Crystal, Case, Functional, Remark, Result
bilayer of GaSe-type In2SSe (S-In-In-Se from the bottom) in AbbA AccA stacking, "bottom-up stacking notation, uppercase anions", optB86b-vdW, not checked against measurements; sensitive to the choice of valence shells, energy relative to AbbA BaaB stacking 85.42 meV per unit cell; interlayer spacing between the facing atomic planes 3.707 Å
a bilayer of GaSe-type Ga2SSe (Se-Ga-Ga-S from the bottom) on GaSe with its upper layer shifted 7/12 of the cell's long diagonal from AbbA AccA stacking, "sites lettered from the bottom, anions in capitals, strained to a common lattice, AbbA BaaB is at 1/3", r²SCAN+rVV10, not checked against measurements, energy relative to AbbA BaaB stacking 10.33 meV per unit cell; interlayer spacing between the facing atomic planes 3.383 Å; electrostatic potential step (vacuum above minus below) -221.6 mV
bilayer of GaSe-type Ga2SSe (Se-Ga-Ga-S from the bottom) on GaS in AbbA CbbC stacking, "bottom-up stacking notation, uppercase anions, strained into a commensurate 1×1 cell", r²SCAN+rVV10, not checked against measurements, energy relative to AbbA BaaB stacking 3.96 meV per unit cell; interlayer spacing between the facing atomic planes 3.271 Å; electrostatic potential step (vacuum above minus below) -209.3 mV; interlayer shear mode of rigid layers 14.1 cm-1; interlayer breathing mode of rigid layers 26.9 cm-1; electron transfer from the lower layer to the upper -0.28 ×10¹² cm⁻²